Formula; Symmetry; Theory; Result
Ti6Si2B; P-62m; r2SCAN meta-GGA; "Drude plasma energy ħΩ_p 2.99 eV; r.m.s. Fermi speed 3.18 ×10⁵ m/s; ρ0 × λ 17.6 ×10⁻¹⁶ Ω m²; minimum unscreened plasma frequency 1.86 eV; max. plasma freq. 4.46 eV; ρ × λ (best axis) 7.99 ×10⁻¹⁶ Ω m²"
LiTlThSe3; Cmcm; HSE06 hybrid DFT; calculated band gap Eg 2.61 eV